Calculated properties

According to DFT (r2SCAN), Ba2AgPtO6 (I4/m) (at 300 K) has a κ_ph of 1.7 W/(m·K), an isotopically pure lattice thermal conductivity of 1.7 W/(m·K), a phonon thermal conductivity κ_ph in grains of size 100 nm of 1.5 W/(m·K), a lattice thermal diffusivity α_L of 0.70 mm²/s, an isochoric heat capacity per unit volume of 2.47 MJ/(m³ K) and an anharmonic linewidth/frequency (heat-capacity-weighted, %) of 7.4.
At the DFT (r2SCAN) level, CoCr₂SeS₃ (Imm2) (T/K = 300) shows a cubic anharmonic force as a percentage of the harmonic force at classical thermal displacements of 17, a four-phonon percentage of the total scattering rate of heat-carrying phonons of 4 and a percent of lattice heat conduction due to interband phonon tunneling of 1.
At the DFT (r2SCAN) level, In2TeSe4 (I4/m) shows a thermal-expansion term (dE_g/dT)_TE at 300 K of 0.00 meV/K, a ΔE_g from zero-point lattice expansion of 0.00 meV and a thermal expansion (TE) correction to the static-lattice bandgap at 300 K of 0.00 meV.
At the r²SCAN+U and HSE06 level, Ni3FeSe4 (P-43m) (remark: signs depend on the cell's orientation) shows a piezoelectric matrix element d21 (strain-charge form) of -0.2 pC/N, a piezoelectric matrix element d22 (strain-charge form) of 3.6 pC/N, a piezoelectric matrix element d23 (strain-charge form) of -2.5 pC/N, a piezoelectric matrix element d24 (strain-charge form) of -0.3 pC/N, a piezoelectric matrix element d25 (strain-charge form) of 10.4 pC/N and a piezoelectric matrix element d26 (strain-charge form) of -13.3 pC/N.
At the HSE06 + SOC level, electrons in the conduction band of monoclinic cobalt diarsenide shows a thermoelectric power at 900 K and a carrier density of 1e+18 cm⁻³ of 21 uV/K, a thermoelectric power at 900 K and a carrier density of 1e+19 cm⁻³ of -34 uV/K, a thermoelectric power at 900 K and a carrier density of 1e+20 cm⁻³ of -277 uV/K and a thermoelectric power at 900 K and a carrier density of 1e+21 cm⁻³ of -163 uV/K.
According to DFT (r2SCAN), the XPS O 1s signal of tetragonal scheelite bismuth vanadate (I4₁/a) (reference: IrO2, in space group 136) has a BE relative to the VBM of 528.12 eV, a chemical shift of the core level of -1.88 eV, a ΔBE (initial-state contribution) of -2.66 eV and a final-state screening contribution to the chemical shift of 0.78 eV.
According to r²SCAN + SOC, Cd3SiO5 (P4/nmm) has a Seebeck tensor component S_aa at 900 K without doping of -620 uV/K and a c-axis Seebeck coefficient α_c (undoped, T = 900 K) of -706 uV/K.
At the r²SCAN+rVV10 level, CsAuTe (Pmma) shows a Te rms displacement from equilibrium along a, ⟨u_a²⟩^(1/2), at 298 K of 0.153 Å, an rms displacement of Te along the b axis at 298 K of 0.178 Å and a √⟨u_c²⟩ of Te at 298 K of 0.147 Å.